Computed values

PET-OMAD-S (machine-learned potential) gives trigonal MgZn2Bi2 (space group P-3m1, #164) (remark: without LO-TO splitting) a highest phonon wavenumber at q = 0 (without LO–TO splitting) of 168 1/cm.
DFT-PBEsol predicts that monoclinic Ti2CN (space group C2/m, #12) has a ΔHf of -1.47 eV per atom.
HSE06+D3(BJ) predicts that monoclinic C4H6As10 (space group P21/c, #14) (under 0.5 GPa) has a calculated Eg^dir of 0.589 eV.
DFT-r2SCAN predicts that tetragonal Mn3GeTe4 (space group I-42m, #121) (same cell size and shape as Cu3GeTe4) has a total magnetic moment per atom of 1.64 μB/atom.
DFT-HSE06 gives ZnPtF6 (space group P-31c) a calculated energy band gap of 4.33 eV.
DFT-r2SCAN predicts that orthorhombic Ta3Pd (space group Cmmm, #65) (under 12 GPa) has a volume of 16.2 Å³ per atom.
MACE-MPA-0 (machine-learned potential) predicts that rhombohedral CrTi2HfN4 (space group R3m, #160) (under 4 GPa) has a volume of 9.7 Å³ per atom.
HLE17 predicts that thortveitite (Sc2Si2O7) (under 5 GPa) has a me* of 2.85 m_e.
evGW@r2SCAN gives rhombohedral Rb2KAg3Sb2 (space group R-3m, #166) ((10-10)-plane biaxial strain: +2%, cell clamped out of plane) a calculated Eg^dir of 2.183 eV.
r2SCAN+rVV10 predicts that tetragonal Y2Ag5Si2 (space group P4/mmm, #123) has a volume of 19.1 Å³ per atom.
When unstrained Tl3AsSe3 (R3m) is measured, the band gap is 1.3 eV. HSE06@PBE gives rhombohedral Tl3AsSe3 (space group R3m, #160) (+1.5% [1-100] uniaxial strain) a calculated energy band gap of 0.85 eV.
rigid-ion Morse (force field) gives trigonal CaZn7O8 (space group P3m1, #156) a bulk elastic modulus of 133 GPa.
AM05 gives monoclinic CsKLaBiTe4 (space group P2/m, #10) a hole conductivity effective mass (directional harmonic mean) of 0.545 m_e.
r2SCAN-L predicts that tetragonal Au5Ga3 (space group P4/mmm, #123) (remark: doubtful: it includes the strain energy of another functional's geometry) has a ΔHf of -0.06 eV per atom.
HSE06+D3 predicts that monoclinic C4H6N6O3 (space group C2/c, #15) (biaxial ε∥ = +2.4%, (001) plane) has a calculated Eg^dir of 3.645 eV.
DFT-r2SCAN predicts that monoclinic Cu2HgSnSSe3 (space group Cm, #8) (-0.5% [001] uniaxial strain) has a strain energy of 0.130 meV/atom and a uniaxial stress σ (positive in tension) of -0.309 GPa.